Calculated properties

[ωB97M-V//r2SCAN+rVV10] amorphous GaF3, reaction Ga* + PMe3(g) → Ga(PMe3)* at a top Ga atom (originally bonded to 5 F), 1.39 nm² cell (remark: not checked against measurements; a state may be metastable; one site of one small amorphous model): reaction energy of ligand uptake = -1.79 eV
[r2SCAN+rVV10] HfF4(-111) facet, reaction Hf* + F* + CH4(g) → Hf(CH3)* + HF(g) at a top Hf atom (originally bonded to 6 F), 1.78 nm² surface cell (remark: not checked against measurements): reaction energy of ligand uptake = 2.43 eV
[rev-vdW-DF2//r2SCAN+rVV10] fluorinated monoclinic HfO2(-111), with 18.3 F per nm², reaction Hf* + F* + Ga(NMe2)3(g) → Hf(NMe2)* + GaF(NMe2)2(g) at a top Hf atom (originally bonded to 6 F; already out on the surface, 6.3 Å from its lattice site), in a rebuilt form of the surface, 1.31 nm² cell (remark: not checked against measurements; includes a rearrangement of the surface; the surface has many rebuilt forms, and lower ones may exist; the surface is metastable, as it has a lower form): reaction energy of ligand uptake = 0.21 eV
[r2SCAN+rVV10] Fe(110) (one adatom), reaction Fe* + Hhfac(g) → Fe(hfac)* + 0.5 H2(g) at the added Fe atom (originally bonded to 4 Fe), 1.44 nm² surface cell (remark: not checked against measurements): reaction energy of ligand uptake = -3.06 eV